Simulation summary

Q: What does HSE06-D3(BJ)//r²SCAN+rVV10 give for the etch step (*N)2(*NH)Si(OCH3) + H2O(g) → (*N)2(*NH)Si(OH) + CH3OH(g) (H2O replacing OCH3) on β-Si3N4(0001) surface with 6.0 NH2 groups and 6.0 NH groups per nm² (periodic slab with a lateral area of 1.50 nm²)?
A: The theoretical thin-slab bandgap (before the etch step, surface states included) is 4.23 eV, the slab valence band maximum (VBM) including surface states, relative to vacuum, before reaction is -4.88 eV, the E_LUMO − E_vac of the slab before reaction is -0.65 eV, the theoretical gap between the highest occupied and lowest unoccupied levels of the thin slab at the TS, including surface states is 4.22 eV, the theoretical band gap Eg of the thin slab after reaction (surface states included, any gas-phase product removed) is 4.35 eV and the vacuum-aligned highest occupied level of the product slab, free of gaseous products is -5.10 eV.

Q: What does HSE06-D3(BJ)//r²SCAN+rVV10 give for the reaction O-H* + O-InCl2* → (O)2InCl* + HCl (later ligand exchange; following O-H* + InCl3 → O-InCl2* + HCl; the grafted In is bonded to one O and one OH of the surface) on amorphous SiO2 with 4.1 OH per nm² (1.45 nm² cell) (remark: may be largely strain; one patch of a glass that a learned potential made)?
A: The theoretical band gap of the thin slab after the reaction step (surface states included, any gas-phase product removed) is 5.78 eV, the vacuum-aligned highest occupied eigenvalue of the slab in the final state without any gas-phase product is -8.89 eV and the lowest unoccupied eigenvalue of the final-state slab (E_vac = 0, any gas-phase product removed) is -3.11 eV.

Q: What does r²SCAN+rVV10 give for the etch step (*N)(*O)2Si(NH2) + HF(g) + H2O(g) → (*N)(*O)SiF(NH2) + *OH + H2O(g) (HF breaking the Si-O back bond, with H2O as the proton's relay) on amorphous Si2N2O with 1.7 × 10¹⁴ NH2/cm², 3.4 × 10¹⁴ OH/cm² and 3.4 × 10¹⁴ NH/cm² (Si site with initial bond lengths Si-O 1.63, 1.64 Å and Si-N 1.71, 1.72 Å, breaking the 1.63 Å bond, 1.18 nm² cell) (remark: its edge-sharing tetrahedra may be unusually reactive; one patch of a glass that a learned potential made; one site of one small amorphous model; the surface is metastable, as it has a lower form)?
A: The theoretical band gap Eg of the thin slab after reaction (surface states included, any gas-phase product removed) is 4.39 eV.